DFT results

ordered Ge$_{0.75}$Si$_{0.25}$ in P$\bar{4}$m2 / vdW-DF / V/N: 24.6 Å³/atom
WTa$_3$O$_8$ in Cmmm, +2% biaxial strain in the (001) plane / DFT (PBE) / V/N: 12.1 Å³/atom